[ωB97X-D3(BJ)] gaseous RuO3F, name: fluorotrioxoruthenium: largest ∠O–Ru–O = 120 deg